Task: estimate the MACE-MPA-0 (machine-learned potential) result for a neutral vacancy on the Sb sublattice (V_Sb) in cubic double perovskite Sr2AlSbO6 (40-atom cell, from the pure elements).
Answer: defect formation enthalpy ΔH_f 10.6 eV

Q: What does HSE06 give for a neutral vacancy on the La sublattice (V_La) in Ba2 La2 O12 W2 Zn1 in R-3, #148 (38-atom cell, from the pure elements) (remark: doubtful: it includes the strain energy of another functional's geometry)?
A: The defect formation enthalpy ΔH_f is 14.0 eV.

Task: estimate the SCAN+rVV10 result for a neutral vacancy on the Y sublattice (V_Y) (next to 5 Se and 1 Zn) in Se3 Y4 Zn1 in I4/mmm, #139 (32-atom cell, from the pure elements) (remark: doubtful: it includes the strain energy of another functional's geometry).
Answer: defect formation enthalpy ΔH_f 2.4 eV

Task: estimate the PBEsol result for a neutral N vacancy (next to 6 Ti) in CrTi2NbN4 in R3m (32-atom cell, from the pure elements).
Answer: defect formation enthalpy ΔH_f 2.8 eV

Q: What does MACE-MPA-0 (machine-learned potential) give for a neutral Ba vacancy in Ba2Pd6BSb in C2/m (30-atom cell, from the pure elements)?
A: The defect formation enthalpy ΔH_f is 3.1 eV.

Q: What does mBEEF give for the neutral As self-interstitial (As_i) in As3 Cs1 Mg2 Zn2 in Pmmm, #47 (32-atom cell, from the pure elements) (remark: doubtful: it includes the strain energy of another functional's geometry)?
A: The defect formation enthalpy ΔH_f is 2.1 eV.

Q: What does PET-OMat-S (machine-learned potential) give for a neutral vacancy on the C sublattice (V_C) (site 1 of 4) in C7 Hf3 Ta4 in C2/m, #12 (42-atom cell, from the pure elements)?
A: The defect formation enthalpy ΔH_f is 0.8 eV.

Q: What does r2SCAN give for a neutral vacancy on the In sublattice (V_In) (next to 4 Sb) in Ga3 In3 P1 Sb5 in Pmm2, #25 (24-atom cell, from the pure elements) (remark: doubtful)?
A: The defect formation enthalpy ΔH_f is 2.5 eV.

Q: What does HSE06 give for neutral Ga on the Zr site (Ga_Zr) in Ga5 Rh1 Zr3 in P31m, #157 (27-atom cell, from the pure elements) (remark: doubtful: it includes the strain energy of another functional's geometry)?
A: The defect formation enthalpy ΔH_f is 2.2 eV.

Task: estimate the r2SCAN result for a neutral vacancy on the As sublattice (V_As) in As1 U1 in Fm-3m, #225 (32-atom cell, As-rich) (remark: doubtful: it includes the strain energy of another functional's geometry).
Answer: defect formation enthalpy ΔH_f 3.8 eV

Q: What does SevenNet-0 (machine-learned potential) give for a neutral vacancy on the Si sublattice (V_Si) in Ge1 O4 Si1 in P-421m, #113 (24-atom cell, from the pure elements)?
A: The defect formation enthalpy ΔH_f is 14.3 eV.

Q: What does HSE06 give for a neutral Pd vacancy in PtPdSi in Pnma (24-atom cell, from the pure elements) (remark: doubtful: it includes the strain energy of another functional's geometry)?
A: The defect formation enthalpy ΔH_f is 1.9 eV.